Calculations on ScRuGe2 [No. 55] with DFT (r2SCAN) yield a formation energy of -0.69 eV per atom. Calculations on Ca2IrSi [No. 160] with DFT (r2SCAN) yield a formation energy of -0.68 eV per atom. With r2SCAN+rVV10, we obtain for Cu15Cd8TiSn8Te16S16 [No. 1] a formation energy of -0.35 eV per atom. Calculations on RbHgI3 [No. 14] with r2SCAN+rVV10 yield a formation energy of -0.90 eV per atom.